Computed values

Calculations on MgCu$_2$SnS$_4$ (P$\bar{4}$2m, tetragonal) with HSE (remark: doubtful: it includes the strain energy of another functional's geometry) yield an E$_{form}$ of -0.71 eV per atom. With GGA-PBEsol, we obtain for Ba$_3$Mg$_2$CdO$_6$ (C2, monoclinic) an E$_{form}$ of -2.36 eV per atom. Calculations on ordered CaTe$_{0.25}$Se$_{0.75}$ (R$\bar{3}$m, rhombohedral) with AM05 (remark: doubtful: it includes the strain energy of another functional's geometry) yield an E$_{form}$ of -1.89 eV per atom. Calculations on Cd$_2$BeZnS$_3$Se (Pm, monoclinic) with PET-OMAD-S (machine-learned potential) yield an E$_{form}$ of -0.70 eV per atom.